Density: theory against experiment

Ba(ClO4)2·3H2O (P63/m)
- calculated, r2SCAN meta-GGA: 2.94 g/cm³
- lab: 2.87 g/cm³

glaserite K3Na(SO4)2
- calculated, DFT (PBEsol): 2.72 g/cm³
- calculated, r2SCAN meta-GGA: 2.73 g/cm³
- calculated, DFT (PBE): 2.55 g/cm³
- lab: 2703 kg/m³, or 2.703 g/cm³ (aphthitalite, X-ray)
- lab: 2.7 g/cm³ (glaserite (aphthitalite))
- lab: 2.66 g/cm³ (aphthitalite)
- lab: 2.71 g/cm³ (glaserite)

cubic spinel LiMn2O4
- calculated, DFT (PBEsol): 4.598 g/cm³
- calculated, DFT (PBE): 4.19 g/cm³
- calculated, r2SCAN meta-GGA: 4.58 g/cm³
- lab: 4.31 g/cm³
- lab: 4.2 g/cm³ (spinel, theoretical (X-ray) density)
- lab: 4.28 g/cm³ (spinel, theoretical (fully dense) value)

kotoite-type Mg3(BO3)2
- calculated, HSE06 hybrid DFT: 3.1 g/cm³
- calculated, DFT (PBE): 3.013 g/cm³
- calculated, DFT (PBEsol): 3.101 g/cm³
- lab: 3.1 g/cm³ (kotoite, measured specific gravity)
- lab: 3.11 g/cm³ (kotoite)